DFT results

compound & symmetry & system & method & formation energy [eV] \\
\hline
Ti$_4$CN$_3$ & Cmmm & neutral O interstitial defect ($\mathrm{O_{i}}$), pure-element reservoirs, 32-atom supercell & DFT (r2SCAN) & 1.8 \\
ordered Hf$_{0.75}$Zr$_{0.25}$O$_2$ & Pmm2 & neutral O monovacancy ($\mathrm{V_{O}}$) (site 3 of 6), pure-element reservoirs, 24-atom supercell & MACE-MPA-0 (machine-learned potential) & 5.9 \\